First-principles data

Ni2NbZr3N (Fd-3m), element: Nb | a learned potential, harmonic, on a structure that the potential relaxed and DFT didn't | MLIP-predicted lowest ω_opt(Γ) (< 0 if imaginary): 72 cm⁻¹ | maximum phonon frequency at Γ from a machine-learned interatomic potential (no NAC): 553 cm⁻¹ | lowest vibrational wavenumber among modes that double the unit cell (machine-learned force field, negative when imaginary): 69 cm⁻¹ | most negative phonon frequency (MLIP, 0 if no imaginary modes): 0 cm⁻¹ | highest phonon wavenumber calculated with a machine-learning force field: 553 cm⁻¹ | MLIP-predicted mean phonon wavenumber: 219 cm⁻¹
V2W2O11 (R-3m) | a learned potential, harmonic, on a structure that the potential relaxed and DFT didn't | MLIP-predicted lowest ω_opt(Γ) (< 0 if imaginary): -260 cm⁻¹ | maximum phonon frequency at Γ from a machine-learned interatomic potential (no NAC): 1070 cm⁻¹ | lowest vibrational wavenumber among modes that double the unit cell (machine-learned force field, negative when imaginary): -263 cm⁻¹ | most negative phonon frequency (MLIP, 0 if no imaginary modes): -263 cm⁻¹ | highest phonon wavenumber calculated with a machine-learning force field: 1077 cm⁻¹